Computed values

| formula | symmetry | system | lab value | theory | remark | result |
|---|---|---|---|---|---|---|
| AlMn$_{2}$Cr | P4/mmm | (110) surface, 4.0 Å slab | - | r²SCAN | doubtful | net spin moment 0.87 μB/atom |
| Ni3Sb4O6F6 | I-43m | S substituting for O, 1 in 12 | - | r2SCAN+rVV10 | not the ground state | total spin magnetic moment of the cell 12 μB; maximum atom-resolved spin moment 1.764 μB |
| CoFe$_{4}$Mn$_{3}$ | Pmm2 | - | - | rev-vdW-DF2 | doubtful: it includes the strain energy of another functional's geometry | mixing enthalpy with respect to Pmm2 Mn$_{3}$Fe$_{5}$ and Pmm2 Mn$_{3}$Co$_{5}$ -0.526 meV/atom |
| Ga$_{7}$P$_{6}$As | Cm | As$_{\mathrm{P}}$ (q = 0) center (site 6 of 6), 28-atom supercell | - | HSE | - | calculated largest spacing between adjacent energy levels near the Fermi level 2.143 eV; calculated highest occupied to lowest unoccupied eigenvalue gap 2.143 eV |
| B1 CdS | - | Ti$_{\mathrm{Cd}}$ center, 1-in-27 replacement | undoped CdS (phase not stated): band gap = 2.47 eV (hexagonal, 6mm symmetry) | r²SCAN | doubtful: the moment doesn't fit the electron count, so bands are partly filled on this k-mesh | calculated largest spacing between adjacent energy levels near the Fermi level 0.814 eV; calculated highest occupied to lowest unoccupied eigenvalue gap 0.000 eV |
| Pt$_{2}$Rh$_{5}$ | I4/mmm | Va$_{\mathrm{Rh}}$ (q = 0) center (site 2 of 3), 35-atom supercell | - | r²SCAN | - | average outward breathing displacement of the defect's nearest neighbours -0.033 Å; largest displacement of a host atom 0.050 Å |
| AlGa$_{4}$Cu$_{3}$La$_{2}$ | P-4m2 | - | - | GGA-PBEsol | - | DOS near E$_{F}$ (about ±0.4 eV) 0.470 states/eV per atom |
| NiAgRb$_{2}$F$_{6}$ | Fm-3m | (110) surface, 8.9 Å slab | - | r²SCAN | - | electron work function 5.93 eV |
| ordered WGe$_{0.5}$Si$_{1.5}$ | Immm | - | - | r²SCAN | - | ΔE$_{f}$ -0.18 eV atom⁻¹ |
| Hf2ZrIn3 | - | (010) film, about 13 Å thick ({110} on the underlying tetragonal axes), with Cd for the outermost In | - | GGA-PBEsol | - | average nearest-neighbor distance ⟨d$_{NN}$⟩ 3.047 Å; geometric thickness (center to center of the outermost atoms) 10.99 Å; d$_{NN}$ between a substituted site and the rest of the film 3.089 Å |
| ordered In$_{0.5}$Ga$_{0.5}$S$_{0.125}$Se$_{0.875}$ | Cm | Va$_{\mathrm{In}}$ (q = 0) center (site 2 of 4), 48-atom cell, chemical potentials of the pure elements | - | PET-OMat-S+D3(BJ) (machine-learned potential) | - | formation energy 2.01 eV |
| ZnAgSr$_{2}$ | Amm2 | - | - | r²SCAN | - | calculated VBM–CBM gap 0.00 eV |
| ordered ZnS$_{0.25}$Se$_{0.75}$ | P-4m2 | Al$_{\mathrm{Zn}}$ center (next to 4 Se), 1-in-16 replacement | - | r²SCAN | - | substitution energy 1.35 eV |
| pyrite IrO$_{2}$ | - | - | - | DFT-LDA | - | DOS near E$_{F}$ (about ±0.4 eV) 0.625 states/eV per atom |
| IrCo$_{2}$Fe$_{13}$ | P4/mmm | - | - | GGA-PBEsol | - | Voigt-Reuss-Hill Poisson ratio ν$_{VRH}$ 0.290; polycrystalline longitudinal sound velocity 6.064 km/s; aggregate shear-wave velocity V$_{S}$ 3.297 km/s; Debye temperature from elastic wave velocities 488.2 K |
| UNI | - | sheet | - | GGA-PBEsol | doubtful | electron work function 3.98 eV |
| RbFeO6I | P312 | (11-20) surface, 10.1 Å film | - | rMS-RPBEl | - | maximum atom-resolved spin moment 3.204 μB |
| ordered Mg$_{0.375}$Zn$_{0.625}$O | R3m | Va$_{\mathrm{O}}$ (q = 0) center (site 3 of 8), 48-atom supercell | - | r²SCAN | - | average outward breathing displacement of the defect's nearest neighbours 0.015 Å; largest displacement of a host atom 0.026 Å |
| Mn$_{6}$MoTi$_{5}$ | Immm | - | - | PET-OMat-S (machine-learned potential) | - | lowest ω$_{opt}$(Γ) (< 0 if imaginary) 149.9 cm⁻¹ |
| Rh$_{3}$Ca$_{2}$As | R-3m | Au$_{\mathrm{Rh}}$ center, 1-in-12 replacement | - | HSE | - | DOS near E$_{F}$ (about ±0.4 eV) 0.354 states/eV per atom |
| hexagonal GeSb$_{4}$Te$_{7}$ | - | Y$_{\mathrm{Sb}}$ center (site 1 of 2), 1-in-12 replacement | - | rVV10 | doubtful | substitution energy -2.89 eV |
| Ta4Nb | I4/m | (001) surface, 11.5 Å film | - | r²SCAN | - | γ$_{surf}$ 2.68 J/m2 |
| Al$_{7}$P$_{2}$As$_{5}$ | Imm2 | Va$_{\mathrm{P}}$ (q = 0) center, 28-atom supercell | - | r2SCAN+D4 | - | total spin magnetic moment of the cell 1 μB; maximum atom-resolved spin moment 0.103 μB |
| Sc2C | P-3m1 | B substituting for C, 1 in 9 | - | GGA-PBEsol | - | substitution energy 1.42 eV |